| formula | space group | case | functional | remark | result |
|---|---|---|---|---|---|
| gallium(III) antimonide | F-43m | under a constant hydrostatic pressure of 4 GPa, in tension along [100], other stresses relaxed, stress and strain counted from the hydrostatic state | r²SCAN | - | transverse strain (along [010], at 15% tensile strain) -4.0 %; transverse strain (along [010], at 17.5% tensile strain) -4.5 %; transverse strain (along [010], at 20% tensile strain) -5.0 %; transverse strain (along [010], at 22.5% tensile strain) -5.6 %; transverse strain (along [010], at 25% tensile strain) -6.2 %; transverse strain (along [010], at 26.5% tensile strain) -6.7 % |
| molybdenum | Im-3m | ordered alloy formed by replacing 1 out of every 16 Mo atoms with W, neutral Mo15W cell of symmetry Pm-3m, in tension along [100], other stresses relaxed | r²SCAN | - | transverse strain (perpendicular to the load and to [010], at 15% tensile strain) -4.1 % |
| scandium trialuminide | Pm-3m | L12 structure, in compression along [110], other stresses relaxed | r²SCAN | past the first instability in r2SCAN | transverse strain (perpendicular to the load and to [001], at 18% compressive strain) 2.6 %; transverse strain (perpendicular to the load and to [001], at 20% compressive strain) 2.6 %; transverse strain (perpendicular to the load and to [001], at 22% compressive strain) 3.1 %; transverse strain (perpendicular to the load and to [001], at 24% compressive strain) 3.5 %; transverse strain (perpendicular to the load and to [001], at 26% compressive strain) 3.4 %; transverse strain (perpendicular to the load and to [001], at 28% compressive strain) 3.2 % |
| nickel monogermanide | Pnma | MnP-type structure, axes b < a < c, in tension along [010], other stresses relaxed | r²SCAN | - | transverse strain (perpendicular to the load and to [100], at 1% tensile strain) -0.3 %; transverse strain (perpendicular to the load and to [100], at 2.5% tensile strain) -0.6 %; transverse strain (perpendicular to the load and to [100], at 5% tensile strain) -1.2 %; transverse strain (perpendicular to the load and to [100], at 7.5% tensile strain) -1.9 %; transverse strain (perpendicular to the load and to [100], at 8.8% tensile strain) -2.2 %; transverse strain (perpendicular to the load and to [100], at 10% tensile strain) -2.5 % |
| cadmium(II) selenide | F-43m | in tension along [100], other stresses relaxed | r²SCAN | past the first instability in r2SCAN | transverse strain (along [010], at 42.5% tensile strain) -11.7 %; transverse strain (along [010], at 45% tensile strain) -12.2 %; transverse strain (along [010], at 47.5% tensile strain) -13.0 %; transverse strain (along [010], at 50% tensile strain) -13.9 %; transverse strain (along [010], at 52.5% tensile strain) -15.8 % |
| wolfram | Pm-3n | A15 structure, in tension along [100], other stresses relaxed | r²SCAN | past the first instability in r2SCAN | transverse strain (perpendicular to the load and to [010], at 30% tensile strain) -5.1 %; transverse strain (perpendicular to the load and to [010], at 32.5% tensile strain) -5.3 %; transverse strain (perpendicular to the load and to [010], at 35% tensile strain) -5.6 %; transverse strain (perpendicular to the load and to [010], at 37.5% tensile strain) -5.8 %; transverse strain (perpendicular to the load and to [010], at 40% tensile strain) -6.1 % |
| platinum dialuminide | Fm-3m | fluorite-type structure, under a constant hydrostatic pressure of 4 GPa, in tension along [111], other stresses relaxed, stress and strain counted from the hydrostatic state | r²SCAN | past the first instability in r2SCAN | transverse strain (perpendicular to the load and to [1-10], at 15% tensile strain) -5.4 %; transverse strain (perpendicular to the load and to [1-10], at 17.5% tensile strain) -6.2 %; transverse strain (perpendicular to the load and to [1-10], at 20% tensile strain) -7.0 %; transverse strain (perpendicular to the load and to [1-10], at 22.5% tensile strain) -7.6 %; transverse strain (perpendicular to the load and to [1-10], at 25% tensile strain) -8.1 %; transverse strain (perpendicular to the load and to [1-10], at 27.5% tensile strain) -8.6 % |
| gallium mononitride | F-43m | in tension along [110], other stresses relaxed | r²SCAN | - | transverse strain (perpendicular to the load and to [001], at 1% tensile strain) 0.1 %; transverse strain (perpendicular to the load and to [001], at 2.5% tensile strain) 0.2 %; transverse strain (perpendicular to the load and to [001], at 5% tensile strain) 0.5 %; transverse strain (perpendicular to the load and to [001], at 7.5% tensile strain) 0.7 %; transverse strain (perpendicular to the load and to [001], at 10% tensile strain) 1.0 %; transverse strain (perpendicular to the load and to [001], at 12.5% tensile strain) 1.3 % |
| cobalt monoaluminide | Pm-3m | under a constant hydrostatic pressure of 4 GPa, in tension along [100], other stresses relaxed, stress and strain counted from the hydrostatic state | r²SCAN | run without spin, though a magnetic state lies lower at the highest stress; past the first instability in r2SCAN | transverse strain (along [010], at 42.5% tensile strain) -10.0 %; transverse strain (along [010], at 45% tensile strain) -10.3 %; transverse strain (along [010], at 47.5% tensile strain) -10.5 %; transverse strain (along [010], at 50% tensile strain) -10.8 %; transverse strain (along [010], at 52.5% tensile strain) -11.0 %; transverse strain (along [010], at 55% tensile strain) -11.2 % |
| tantalum(III) nitride | P-62m | ε-phase structure, in tension along [0001], other stresses relaxed | r²SCAN | - | transverse strain (along [2-1-10], at 1% tensile strain) -0.2 %; transverse strain (along [2-1-10], at 2.5% tensile strain) -0.5 %; transverse strain (along [2-1-10], at 5% tensile strain) -1.0 %; transverse strain (along [2-1-10], at 7.5% tensile strain) -1.5 %; transverse strain (along [2-1-10], at 10% tensile strain) -2.0 %; transverse strain (along [2-1-10], at 12.5% tensile strain) -2.4 % |